Formula  Space group  System  Method  Minimum optical phonon frequency ω$_{min}$ at the Γ point (imaginary modes negative) [cm^-1]
Cu2In  Cmcm  -  GGA-PBEsol  84.09
Hg$_{3}$As$_{2}$I$_{2}$  C2/m  at 2 GPa  DFT-LDA  29.97